Simulation summary

| crystal | symmetry | case | functional | remark | result |
|---|---|---|---|---|---|
| (010) CsTmHgS$_3$ surface | Cmcm, no. 63 | atoms: as cut | HSE06, as a correction to r²SCAN+rVV10 | 4f levels left out | ionisation energy by HSE06 3.17 eV; electron affinity by HSE06 0.11 eV |
| (11$\bar{2}$0) ZnAl$_4$As$_4$Se surface | R3m, no. 160 | - | HSE06, as a correction to r²SCAN+rVV10 | - | ionisation energy by HSE06 5.72 eV; electron affinity by HSE06 3.59 eV |
| (001) Cs$_2$Zn$_3$SnP$_4$ surface | Ibam, no. 72 | against: CdTe | HSE06, as a correction to r²SCAN+rVV10 | - | ionisation energy by HSE06 1.88 eV; electron affinity by HSE06 0.93 eV |
| HgCr2O4 | Fd-3m | (100) surface | HSE06, as a correction to r²SCAN+rVV10 | - | ionisation energy by HSE06 6.03 eV; electron affinity by HSE06 at the most stable face 3.62 eV |
| (11$\bar{2}$0) CuPt-ordered GaAlAs$_2$ surface | - | - | HSE06, as a correction to r²SCAN+rVV10 | - | ionisation energy by HSE06 5.53 eV; electron affinity by HSE06 at the most stable face 3.60 eV |
| BiAuMo2O8 | C2/m | (010) surface | HSE06, as a correction to r²SCAN+rVV10 | - | ionisation energy by HSE06 5.66 eV; electron affinity by HSE06 2.86 eV |
| (110) Ga$_2$SiSe surface | I$\bar{4}$2d, no. 122 | - | HSE06, as a correction to r²SCAN+rVV10 | about 0.5 eV less on a face of like energy | ionisation energy by HSE06 5.37 eV; electron affinity by HSE06 3.57 eV |
| rhombohedral Bi2Se3 | R-3m | (0001) surface | HSE06, as a correction to r²SCAN+rVV10 | - | ionisation energy by HSE06 5.79 eV; electron affinity by HSE06 at the most stable face 5.10 eV |
| (010) Sr2PbO4-type cadmium orthostannate surface | - | against: CdS | HSE06, as a correction to r²SCAN+rVV10 | - | ionisation energy by HSE06 6.90 eV; electron affinity by HSE06 4.80 eV |
| (001) Cs$_2$PtAs$_2$ surface | Cmcm, no. 63 | - | HSE06, as a correction to r²SCAN | - | ionisation energy by HSE06 3.62 eV; electron affinity by HSE06 2.06 eV |
| K2LiAlP2 | Ibam | (010) surface | HSE06, as a correction to r²SCAN+rVV10 | - | ionisation energy by HSE06 2.00 eV; electron affinity by HSE06 -0.82 eV |
| (10$\bar{2}$) Cd$_2$TeCl$_3$ surface | P2$_1$/c, no. 14 | - | HSE06, as a correction to r²SCAN+rVV10 | - | ionisation energy by HSE06 7.04 eV; electron affinity by HSE06 3.89 eV |
| RbCd(NO3)Cl2 | P63/mmc | (10-12) surface | HSE06, with the vacuum from r²SCAN+rVV10 | - | ionisation energy by HSE06 8.46 eV; electron affinity by HSE06 at the most stable face 3.42 eV |
| (0001) magnesium zirconium trioxide surface | R$\bar{3}$, no. 148 | - | HSE06, as a correction to r²SCAN+rVV10 | about 1.3 eV more on a face of like energy | ionisation energy by HSE06 6.79 eV; electron affinity by HSE06 at the most stable face 0.57 eV |
| Bi2OS2 | P4/nmm | (001) surface | HSE06, as a correction to r²SCAN+rVV10 | - | ionisation energy by HSE06 5.66 eV; electron affinity by HSE06 at the most stable face 4.35 eV |
| (010) LaGaOSe$_2$ surface | Pca2$_1$, no. 29 | - | HSE06, as a correction to r²SCAN+rVV10 | - | ionisation energy by HSE06 7.22 eV; electron affinity by HSE06 4.72 eV |
| (001) scheelite-type barium tungsten oxide surface | - | - | HSE06, as a correction to r²SCAN+rVV10 | - | ionisation energy by HSE06 8.08 eV; electron affinity by HSE06 at the most stable face 1.67 eV |
| Cu2ZnSiTe2S2 | Fmm2 | (010) surface | HSE06, as a correction to r²SCAN+rVV10 | a learned potential puts a cut that couldn't be used 0.13 J/m² lower | ionisation energy by HSE06 5.27 eV; electron affinity by HSE06 at the most stable face 4.30 eV |
| CdGa2Se2S2 | C2 | (100) surface | HSE06, as a correction to r²SCAN+rVV10 | - | ionisation energy by HSE06 7.31 eV; electron affinity by HSE06 at the most stable face 4.45 eV |
| (101) BiScO$_4$ surface | P2/c, no. 13 | - | HSE06, as a correction to r²SCAN+rVV10 | about 1.3 eV less on a face of like energy | ionisation energy by HSE06 8.00 eV; electron affinity by HSE06 5.40 eV |
| (010) Tl$_3$TaSe$_2$S$_2$ surface | Fmm2, no. 42 | - | HSE06, as a correction to r²SCAN+rVV10 | - | ionisation energy by HSE06 5.32 eV; electron affinity by HSE06 2.76 eV |
| DySeF | P4/nmm | (001) surface | HSE06, as a correction to r²SCAN+rVV10 | 4f levels left out | ionisation energy by HSE06 6.60 eV; electron affinity by HSE06 at the most stable face 5.01 eV |
| (100) CsTaSBr$_4$ surface | C2, no. 5 | - | HSE06, as a correction to r²SCAN+rVV10 | - | ionisation energy by HSE06 7.38 eV; electron affinity by HSE06 4.35 eV |
| (010) Ca$_2$ZnS$_3$ surface | Cc, no. 9 | - | HSE06, as a correction to r²SCAN+rVV10 | - | ionisation energy by HSE06 6.05 eV; electron affinity by HSE06 2.49 eV |